Ti2CS2 (I4/mmm), at 6 gigapascals / DFT (PBE) (remark: doubtful) / density of electronic states g(E) within roughly 0.2 eV on either side of the Fermi level 0.287 states/eV per atom
bismuth monoiodide (Fm-3m) / DFT-LDA / density of electronic states g(E) within roughly 0.2 eV on either side of the Fermi level 0.847 states/eV per atom / average v_F 10.09 10⁵ m/s
TaNbC2 (R-3m), biaxially strained by -1.5% in the (0001) plane, cell otherwise fixed / DFT-LDA / density of electronic states g(E) within roughly 0.2 eV on either side of the Fermi level 0.322 states/eV per atom / average v_F 7.878 10⁵ m/s / mean in-plane stress (negative in compression) -13.01 GPa
BiRuFe2O6 (R3) / DFT (PBEsol) / density of electronic states g(E) within roughly 0.2 eV on either side of the Fermi level 0.513 states/eV per atom / degree of spin polarisation around E_F -88.09 % / maximum site-projected spin moment 3.643 Bohr magnetons